When monoclinic WTi2S2Se4 (Cm) is calculated with DFT (LDA), the D(E) averaged from about 0.2 eV below to about 0.2 eV above E_F is 0.534 states/eV per atom.

When monoclinic Ti2MoGa2 (C2/m) is calculated with DFT-HSE06 (remark: doubtful: it relaxed to a cell whose proportions differ from the given one's by over 8%), the D(E) averaged from about 0.2 eV below to about 0.2 eV above E_F is 0.304 states/eV per atom, the Hill-averaged shear modulus G_H is 69.86 GPa, the Hill-averaged Young's modulus is 180.7 GPa, the VRH Poisson's ratio is 0.293, the longitudinal sound velocity v_l (polycrystalline) is 5.825 km/s and the S-wave velocity of the polycrystalline material is 3.151 km/s.

When Ge is calculated with vdW-DF-cx, the D(E) averaged from about 0.2 eV below to about 0.2 eV above E_F is 0.018 states/eV per atom.

When orthorhombic TaW2MoAs4 (Amm2) is calculated with OFR2, the D(E) averaged from about 0.2 eV below to about 0.2 eV above E_F is 0.408 states/eV per atom.